DFT results

crystal  system  method  smallest bond length between C of the adsorbate and Ru of the surface [angstrom]  C–H bond length in the adsorbate [angstrom]
CH3 adsorbed on Ru(0001) precovered with 1.9 chd per nm²  1.59 nm² cell, chd: 1,3-cyclohexadiene  rev-vdW-DF2  2.30  1.12